Crystal; Symmetry; System; Functional; Result
NbSnSeTe3; P3m1; -; rVV10; calculated bandgap energy 0.00 eV
rhombohedral Li3VS3Se; R3m; -; DSH; calculated bandgap energy 4.76 eV
monoclinic Ti3NbAl2Ru6; C2/m; -; r2SCAN; "mean interatomic distance between niobium and its 8 nearest neighbouring atoms 2.646 Å; mean interatomic distance between aluminum and its 8 nearest neighbouring atoms 2.646 Å"
Zn4Si3GeN8; P1; at 1.5 GPa; r2SCAN; "longest Si–X distance (X = first-shell neighbor) 1.756 Å; ΔV/V_0 -0.711 %"